At the r2SCAN shifted to the HSE06 gap level, Sr$_2$PbF$_6$ [Immm] shows a refractive index in the long-wavelength limit of 1.59, a high-frequency dielectric constant of 2.52, a real refractive index (589 nm) of 1.60, a long-wavelength Δn of 0.001, a birefringence at a wavelength of 589 nm of 0.001 and an Abbe number V$_d$ of 54.

According to r2SCAN+rVV10 shifted to the HSE06 gap, CsLiPaTe3 [P21/m] has a computed optical absorption onset relative to E$_g$ of 0.13 eV, an absorption threshold for vertical transitions at α = 10 μm⁻¹ of 3.67 eV, an α at 589 nm (direct transitions only) of 0.00 per μm and a η$_{max}$ of an ideal 0.5 μm thick solar cell (direct transitions only) of 11.8 %.

According to DFT-r2SCAN, Rb$_2$WO$_2$F$_4$ [C2/m] has a ΔH$_f$ of -2.76 eV atom⁻¹.

At the DFT-r2SCAN level, Ba2Pd6SbAs [R-3m] shows an occupation n_5p per Sb atom of 3.8, an occupied Sb 5p band centre relative to E$_F$ of -3.48 eV, an occupation n_4s per As atom of 1.5, an occupied As 4s band centre relative to E$_F$ of -12.22 eV, an occupation n_4p per As atom of 3.8 and an occupied As 4p band centre relative to E$_F$ of -4.06 eV.

At the r2SCAN+rVV10 level, C8H12S2 [Cmce] shows a ΔH$_f$ of -0.03 eV atom⁻¹.

According to DFT-r2SCAN, antiperovskite Ce$_3$AlN has a magnetization M of 0.54 Bohr magnetons per atom.

According to DFT-HSE06, LiAc$_2$PtO$_6$ [P2$_1$/c] has a computed direct gap E$_g$^dir of 0.80 eV.

According to r2SCAN+U, CuNi$_2$(PO$_4$)$_2$ [P-1] has a magnitude of the Ni quadrupole coupling constant of 15.0 MHz, a highest Ni NQR frequency of 7.51 MHz, an EFG V$_{zz}$ (P) of -2.30 ×10²¹ V/m² and a (V$_{xx}$ − V$_{yy}$)/V$_{zz}$ at the P site of 0.36.

According to DFT-r2SCAN, Li$_4$PbCu$_3$F$_{12}$ [Im-3] has an E above hull of 0.0 meV/atom, a crystal binding energy relative to isolated atoms of 4.06 eV atom⁻¹, a theoretical density of 5.25 g/cm³ and a ΔE$_f$ with SOC of -2.475 eV atom⁻¹.

At the DFT-r2SCAN level, Pt9ZnSn2 [P4/mmm] shows a bulk modulus K of 226 GPa.

At the DFT-r2SCAN level, Na$_3$Mn$_2$InSe$_6$ [C2/m] shows an occupation n_3d per Mn atom of 5.2, an occupied Mn 3d band centre relative to E$_F$ of -3.37 eV, an occupation n_5s per In atom of 1.0, an occupied In 5s band centre relative to E$_F$ of -6.44 eV, an occupation n_5p per In atom of 1.6 and an occupation n_4p per Se atom of 4.9.

According to r2SCAN+rVV10, NaLaSe$_2$ [R-3m] has a shear modulus of elasticity of 23.5 GPa, a Young's modulus E of 58.6 GPa, a Poisson coefficient of 0.25, a theoretical density of 4.74 g/cm³, a bulk modulus of 36.9 GPa and a universal anisotropic index of 0.41.

According to DFT-r2SCAN, MnRh2Ga3 [P4/mmm] has a resistivity–mean free path product along the worst axis of 22.9 ×10⁻¹⁶ Ω m².

According to DFT-r2SCAN, YMg$_5$ [P6/mmm] has an EFG V$_{zz}$ (Y) of 2.58 ×10²¹ V/m² and a (V$_{xx}$ − V$_{yy}$)/V$_{zz}$ at the Y site of 0.00.

At the DFT-r2SCAN level, Sc$_3$Pt$_3$Al$_2$ [P6$_3$/mcm] shows a DOS(E$_F$) of 0.62 per eV per atom.

At the DFT-r2SCAN level, Ra$_2$PrBiO$_6$ [R-3] shows a ΔH$_f$ of -2.51 eV atom⁻¹.

At the DFT-r2SCAN level, Pd$_3$Au$_3$InAl$_2$ [P-62m] shows an occupation n_5p per In atom of 2.3, an occupied In 5p band centre relative to E$_F$ of -4.16 eV, an occupation n_3p per Al atom of 2.2 and an occupied Al 3p band centre relative to E$_F$ of -3.97 eV.

According to DFT-HSE06, YbMn(PO$_4$)$_2$ [P-1] has a magnitude of the largest Mn magnetic moment within atomic spheres of 3.29 μB and a magnitude of the largest Yb magnetic moment within atomic spheres of 0.98 μB.

According to DFT-r2SCAN, SrScSn [Pnma] has a magnitude of the spin contribution to the scandium magnetic moment in the presence of SOC of 0.54 μB and a net spin magnetic moment including spin–orbit interaction of 1.00 μB per formula unit.

According to DFT-r2SCAN, In6IrO12 [R-3] has an average QTAIM charge of In of 1.99 e, an average QTAIM charge of Ir of 2.32 e and an average QTAIM charge of O of -1.19 e.

At the DFT-r2SCAN level, Pd$_6$Ga$_2$Sb [P-62m] shows an unscreened free-carrier plasma energy ħω_p of 5.03 eV, a minimum unscreened plasma energy over polarizations of 4.88 eV, a negative of the ratio of the real to the imaginary part of the permittivity at 633 nm of 0.00, a solar absorptance of an opaque sample of 41 %, a luminous transmittance of a 10 nm thick film of 22 % and a hyperbolic window width of 0.00 eV.

According to DFT-HSE06, NaCd$_2$CrF$_8$ [Cmmm] has a computed direct gap E$_g$^dir of 5.19 eV.

At the DFT-r2SCAN level, NdPtSn [P-62m] shows a volume of 23.0 Å3/atom.

At the DFT-r2SCAN level, TaNb$_4$S$_8$ [P6$_3$/mmc] shows a magnitude of the spin contribution to the tantalum magnetic moment in the presence of SOC of 0.54 μB and a net spin magnetic moment including spin–orbit interaction of 1.04 μB per formula unit.